First-principles data

Within DFT-HSE06, Fe on the Mg site in ilmenite MgTiO3 (1-in-8 replacement) (remark: doubtful: it includes the strain energy of another functional's geometry) is found to have a substitution energy of 2.7 eV.
Within DFT-PBEsol, Al on the Hg site (site 2 of 2) in MgCd3Hg2Te6 (C2) (1-in-6 replacement) (remark: doubtful) is found to have a substitution energy of 0.2 eV.